Crystal, Space group, Functional, Result
MnCoSi₂, P4/mmm, PBEsol+SOC, "near-Fermi-level density of states (DOS, window half-width ≈ 0.4 eV) 0.380 states/eV per atom"
Mo₂C, P3̄m1, r2SCAN+D3(BJ)-ATM, "near-Fermi-level density of states (DOS, window half-width ≈ 0.4 eV) 0.524 states/eV per atom"
VCrRu₂, P4/mmm, r2SCAN, "near-Fermi-level density of states (DOS, window half-width ≈ 0.4 eV) 0.947 states/eV per atom; degree of spin polarisation around EF 67.62 %; highest phonon frequency at q = 0 for the cell used in the calculation 274.7 cm-1; maximum site-projected spin moment 2.755 μB"
RhInO₄, P2₁/c, r2SCAN, "near-Fermi-level density of states (DOS, window half-width ≈ 0.4 eV) 0.631 states/eV per atom"
Ta2ZrN3, Ima2, PBEsol, "near-Fermi-level density of states (DOS, window half-width ≈ 0.4 eV) 0.251 states/eV per atom; Voigt–Reuss–Hill shear modulus 169.7 GPa; modulus of elasticity (Hill average) 425.0 GPa; Voigt-Reuss-Hill Poisson ratio ν_VRH 0.253; longitudinal wave speed cL in a polycrystal 6.634 km s⁻¹; isotropic aggregate VS 3.817 km s⁻¹"
SrZn5, P6/mmm, r2SCAN+SOC, "near-Fermi-level density of states (DOS, window half-width ≈ 0.4 eV) 0.358 states/eV per atom"
La₄BiSbO₄, Cmmm, r2SCAN+D3(BJ), "near-Fermi-level density of states (DOS, window half-width ≈ 0.4 eV) 0.168 states/eV per atom"
TiCrRu6, P4/mmm, rMS-RPBEl, "near-Fermi-level density of states (DOS, window half-width ≈ 0.4 eV) 1.069 states/eV per atom"